Computed values

* wurtzite GaN in P63mc, Mn on Ga's site next to interstitial Be, charge +1, spin 5/2, about Cs symmetry, nucleus: Ga with 4 N at 1.90 to 1.96 Å, 3.0 Å from the atom with the most spin, mean of 2 alike: HSE06 (remark: the isotropic part lacks core polarization) principal value of A(⁶⁹Ga) closest to zero 6.44 MHz, middle principal value of A(⁶⁹Ga) by magnitude 7.36 MHz, gallium-69 hyperfine parameter along the principal axis of strongest coupling 9.19 MHz